DFT-HSE06 predicts that an In-for-Ti substitution (6-fold site) in epsilon-titanium monoxide (1 of 18 replaced) has a density of states within about 0.4 eV of the Fermi level of 0.105 states/eV per atom.